{"formula": "LiVS₂", "sg": "R3̄m", "case": "share: 18", "xc": "HSE06 with 18% exact exchange", "HSE06 gap at a Fock exchange fraction of 18% [eV]": 1.15}